Computed values

monoclinic ZrO<sub>2</sub> [P2<sub>1</sub>/c], C<sub>Zr</sub> center, neutral, C relaxed off the site, like an interstitial beside a vacancy / r2SCAN meta-GGA / off-center displacement of C: 1.32 Å
MgO [Fm-3m], C on O's site, charge +4, C relaxed off the site, like an interstitial beside a vacancy / r2SCAN meta-GGA / off-center displacement of C: 1.76 Å